{"formula": "hexagonal C2 Si1 Ti1 (10-10) surface", "sg": "P63mc, No. 186", "case": "5.6-Å-thick slab", "xc": "PBEsol", "calculated band gap [eV]": 0.98}
{"formula": "trigonal Al2 Li1 Na1 S4 (11-20) surface", "sg": "P3m1, No. 156", "case": "9.6-Å-thick slab", "xc": "PBE+D3", "electron affinity [eV]": 3.60}
{"formula": "θ-Al2O3 (100) surface", "sg": "C2/m, No. 12", "case": "11.5-Å-thick slab", "xc": "HSE06@PBE", "electron affinity [eV]": 2.15, "lab value": "Al2O3 (phase not stated): electron affinity = 1.92 eV"}
{"formula": "claudetite (As2O3)", "sg": "P21/c", "case": "sheet, 1 layer", "xc": "PBE+D3(BJ)", "calculated band gap [eV]": 4.19, "lab value": "bulk As2O3 (monoclinic, P21/c): band gap = 4.0 eV"}
{"formula": "orthorhombic Ge1 Pb2 Si5", "sg": "Cmm2, No. 35", "case": "substitutional Al on the Pb site, 25% Al doping", "xc": "r2SCAN", "lattice constant a [Å]": 7.939, "lattice constant b [Å]": 8.107, "lattice constant c [Å]": 5.934, "mean distance from the doped site to its 4 nearest neighbours [Å]": 2.472, "change in volume per atom [%]": -3.300}
{"formula": "Fe3Co4Ni5", "sg": "Pm", "case": "Ru substituting for Co (next to 3 Co, 4 Fe and 5 Ni), 1 in 8", "xc": "PBEsol", "lattice constant a [Å]": 4.933, "lattice constant b [Å]": 3.523, "lattice constant c [Å]": 7.795, "mean distance from the doped site to its 12 nearest neighbours [Å]": 2.499, "change in volume per atom [%]": 1.260}
{"formula": "orthorhombic Al1 Nb1 O4", "sg": "Cmmm, No. 65", "case": "neutral Al vacancy, +2% biaxial strain in the (001) plane ({001} in the parent tetragonal cell), 24-atom supercell", "xc": "SCAN", "net spin moment of the cell [μB]": 3, "largest spin moment on one atom [μB]": 0.464}
{"formula": "tetragonal Cd1 Te2 Zn1", "sg": "P-4m2, No. 115", "xc": "HSE06+D3(BJ)", "calculated widest gap near the Fermi level [eV]": 1.883, "calculated gap between filled and empty levels [eV]": 1.883}
{"formula": "trigonal C5 Si4 Sn1", "sg": "P3m1, No. 156", "case": "neutral Si vacancy (site 2 of 4), vs. pure elements, 40 atoms/cell", "xc": "revPBE+D3(BJ)", "remark": "doubtful: it includes the strain energy of another functional's geometry", "formation energy [eV]": 6.89}
{"formula": "NiCu2", "sg": "I4/mmm", "case": "(001) surface, 21.1 Å film", "xc": "PBE", "remark": "doubtful", "density of states within about 0.2 eV of the Fermi level [states/eV per atom]": 0.656}
{"formula": "PdPtSe2S2", "sg": "P-1", "xc": "MACE-MPA-0 (machine-learned potential)", "remark": "doubtful: it relaxed to a cell whose proportions differ from the given one's by over 8%", "shear modulus (Hill average) [GPa]": 15.96, "Young's modulus (Hill average) [GPa]": 39.51, "highest zone-centre vibration of the computed cell [cm⁻¹]": 342.8, "energy of mixing from PdSeS and PtSeS in the P21/c structure [meV/atom]": -2.625, "Poisson's ratio (Hill average)": 0.238, "longitudinal speed of sound in a polycrystal [km/s]": 2.810}
{"formula": "tetragonal Al2 Cu1 Ru1 (110) surface", "sg": "P4/mmm, No. 123", "case": "6.4-Å-thick slab", "xc": "r2SCAN", "surface energy [J/m2]": 1.80}